Simulation summary

When Cl substituting for C next to Al substituting for Si in 4H-SiC (P63mc) (4H polytype, charge +1, spin 1/2, on the hexagonal site of C and the hexagonal site of Si, about Cs symmetry, nucleus: C with 4 Si at 1.88 to 1.89 Å, 4.39 Å from the atom with the most spin) is calculated with HSE06, the isotropic ¹³C hyperfine coupling constant is 23.2 MHz, the dipolar part of the ¹³C hyperfine interaction, (A∥ − A_iso)/2 is 1.44 MHz, the Voronoi spin population of the atom is 0.015 electrons, the net s-electron spin within the atom's projector augmented-wave sphere is 0.003 electrons and the l = 1 component of the spin population in the atom's PAW sphere is 0.008 electrons.